Simulation summary

Within TASK, N_O near the Al2O3/Al0.25Ga0.75N(0001) interface (1.1 Å into the amorphous Al2O3 from interface 2, the N face, (000-1), of Al0.25Ga0.75N against Al2O3, at a site bonded to 3 Al) (remark: one site in one model; the same calculation in HSE06 missed its lab check) is found to have an effective electron correlation energy, U_eff, of the defect in charge state 0 of 1.47 eV. Within r2SCAN+rVV10//rev-vdW-DF2, the sublimation 1/2 Li2(hmds)2(C5H10O)2(s) → LiC11H28NOSi2(g) (C5H10O has SMILES C1CCOCC1) (molecular crystal, space group P21/c, 4 formula units per primitive cell) (remark: the same calculation in rev-vdW-DF2 missed its lab check on differences between like compounds) is found to have a static sublimation energy without vibrational contributions of 174.5 kJ/mol and a molar enthalpy of sublimation at T = 298 K, taken as the electronic sublimation energy minus 2RT of 169.5 kJ/mol.